Computed values

With PBE+U, we obtain for FeBi6Ti4O18 (Fmm2) a largest spin moment on one atom of 3.710 μB.

Calculations on tetragonal MoB (-1.6% equibiaxial strain in (001)) with LDA yield a lattice constant a of 3.041 Å, a lattice constant c of 17.02 Å, a density of 9.015 g/cm³, a mean distance to the nearest neighbour of 2.048 Å, a shortest distance from B to its first shell of neighbours of 1.830 Å and a longest distance from B to its first shell of neighbours of 1.830 Å. Experiment gives unstrained MoB (Bg, I41/amd) a = 3.12, c = 17 Å. Experiment gives unstrained MoB (α, tetragonal, I41/amd) a density of 8.77 g/cm³.

With PBEsol, we obtain for CaCdS2O8 (Amm2) (+2.4% uniaxial strain along [100], other dimensions held) a mean distance to the nearest neighbour of 1.635 Å, a shortest distance from O to its first shell of neighbours of 1.483 Å and a longest distance from O to its first shell of neighbours of 1.496 Å.

Calculations on Ta2AsP (P-6m2, no. 187) (+3% [11-20] uniaxial strain) with PBE yield a lowest optical phonon at the zone centre (negative if imaginary) of 146.8 cm⁻¹.

Calculations on SnSi3C4 (P-43m, no. 215) (-3.6% [111] uniaxial strain) with PBE+D3 yield a volume of 11 Å³/atom.

Calculations on Na2SiO3 (Cmc21, no. 36) with PBEsol (remark: without LO-TO splitting) yield a highest zone-center phonon of 998 cm-1.

Calculations on Au5CuSn2 (Pmm2) with LDA yield a computed band gap of 0.0 eV.

Calculations on Hg2SSe (P1, no. 1) with PBEsol yield a volume of 27 Å³/atom.

With MACE-MPA-0 (machine-learned potential), we obtain for MgGeZn2O4 (P3m1, no. 156) an elastic constant C11 of 139.3 GPa, an elastic constant C12 of 84.14 GPa, an elastic constant C13 of 57.34 GPa, an elastic constant C33 of 128.0 GPa and an elastic constant C44 of -108.8 GPa.

With PBEsol, we obtain for LaMnGa2 (P4/mmm, no. 123) (biaxially strained by +2.4% in the (001) plane, cell otherwise fixed) a mean distance to the nearest neighbour of 2.814 Å, a shortest distance from Mn to its first shell of neighbours of 2.722 Å and a longest distance from Mn to its first shell of neighbours of 2.722 Å.

Calculations on Sb (Im-3m, no. 229) with PW91 yield a density of states within about 0.2 eV of the Fermi level of 0.606 states/eV per atom and a mean Fermi velocity of 14.46 10⁵ m/s.

Calculations on HgCuAs (P4/nmm, no. 129) (at p = 1.5 GPa) with vdW-DF-C09 yield a density of states within about 0.2 eV of the Fermi level of 0.333 states/eV per atom.

With PBE, we obtain for Ti2Si3C5 (R3m, no. 160) a lattice constant a of 3.174 Å, a lattice constant c of 39.67 Å, a density of 3.454 g/cm³, a mean distance to the nearest neighbour of 1.935 Å, a shortest distance from C to its first shell of neighbours of 1.895 Å and a longest distance from C to its first shell of neighbours of 2.089 Å.

With LDA, we obtain for Zn4SSeTe2 (P-42m, no. 111) an electron effective mass of 0.10 m_e.

Calculations on Al6MoO12 (R-3) with PET-OMat-S+D3(BJ) (machine-learned potential) (remark: without LO-TO splitting) yield a highest zone-center phonon of 832 cm-1.

With PBEsol, we obtain for Si2GeO6 (C222, no. 21) (+1.6% equibiaxial strain in (001)) an energy relative to the unstrained cell of 2.467 meV/atom and a mean in-plane stress, positive in tension of 1.841 GPa.

With HSE06, we obtain for Al7As4Sb3 (R3m, no. 160) (+1% equibiaxial strain in (0001)) a computed smallest direct gap of 1.203 eV.

With r2SCAN, we obtain for La3YN (Pm-3m, no. 221) (with the lattice vectors of La3InN) a density of states within about 0.2 eV of the Fermi level of 0.844 states/eV per atom.

Calculations on ScTiN2 (P4/mmm) (P4/mmm order with 22% unlike pairs) with LAK yield a density of states within about 0.4 eV of the Fermi level of 0.269 states/eV per atom.

Calculations on TaSbF (P3m1, no. 156) with PBE+D3(BJ) yield a volume of 18 Å³/atom.

With PBE, we obtain for HfZr3O8 (C222, no. 21) an electron effective mass of 0.65 m_e.

Calculations on Sn (Pm-3m) with CHGNet 0.3.0 (machine-learned potential) yield a highest zone-centre vibration of the computed cell of 39.71 cm⁻¹.

Calculations on InGaN2 (P-4m2) (-3% biaxial strain in the (001) plane, other dimensions held) with GFN1-xTB (tight binding) (remark: without LO-TO splitting) yield a highest zone-center phonon of 475 cm-1.

With LDA, we obtain for WMoN2 (P3m1, no. 156) (+0.75% equibiaxial strain in (0001)) a volume of 10 Å³/atom.